Computed values

compound	system	theory	remark	E_ads of the molecule (negative = bound) [eV]
OH-terminated amorphous SiO2 (4.1 OH nm⁻²)	methanesulfonic acid adsorbed, 1.45 nm² cell	ωB97M-V//r2SCAN+rVV10	not checked against measurements; one patch of a glass that a learned potential made; the slab has a lower form	-1.25